DFT results

DFT (PBEsol) gives Ba3HfTi2O9 [#35] a lattice constant a of 5.674 Å, a lattice constant b of 17.02 Å and a lattice constant c of 4.125 Å.

DFT (PBEsol) gives ordered Mg0.75Zn0.25O [#221] a lattice constant a of 4.228 Å.